Compound; Symmetry; Theory; Result
AlPtSi; Pnma; r²SCAN; volume per atom 15.6 Å³ per atom
Ni₃Zr₂As₂Te; I4̄m2; r²SCAN; "density ρ 7.07 g/cm3; E_coh per atom 4.92 eV atom⁻¹; electronic density of states at the Fermi level N(EF) 0.04 per eV per atom"
Os₇Hf₄Sb₆; Im3̄m; GGA-PBE; volume per atom 18.5 Å³ per atom
CrPdAgF₆; Cm; r2SCAN+U; "density ρ 5.06 g/cm3; decomposition energy (negative if stable) 36 meV atom⁻¹"